Simulation summary

When Mn2OSe (space group I-42d, no. 122) is calculated with DFT-LDA (remark: not the ground state), the net magnetization is 2.48 μB/atom.
We ran PET-OMat-S (machine-learned potential) on AgYLaSc (space group P4mm, no. 99) and found that its G_Hill is 18.47 GPa, its E_VRH is 47.62 GPa, its C11 is 65.81 GPa, its C12 is 24.61 GPa, its C13 is 32.87 GPa and its C33 is 37.69 GPa.
When Na2MgHgF6 (space group R3) (+0.5% uniaxial strain along [1-100]) is calculated with HSEsol, the calculated lowest direct bandgap is 4.980 eV.
When IrNbMoTi (space group F-43m, no. 216) is calculated with r2SCAN+SOC, the ΔEf is -0.39 eV atom⁻¹.
We ran r2SCAN meta-GGA on Hf2NbAg (space group P4/mmm) and found that its basal-plane ρe-ph at room temperature is 28.52 micro-ohm cm, its phonon contribution to the c-axis resistivity at room temperature is 40.65 micro-ohm cm, its electron-phonon coupling strength λ is 0.682 and its conduction-electron mean free path at room temperature is 3.273 nm.
We ran DFT-LDA on Ir2BaSb2 (space group I4/mmm, no. 139) and found that its volume is 23.7 Å³/atom.
We ran HSE06 hybrid DFT on SnSiC (space group Imm2, no. 44) and found that its near-Fermi-level density of states (DOS, window half-width ≈ 0.2 eV) is 0.166 states/eV per atom.
When SbAs3O2S4 (space group Cm, no. 8) is calculated with rVV10 (remark: doubtful), the reciprocal of the direction-averaged inverse hole effective mass is 1.110 m_0.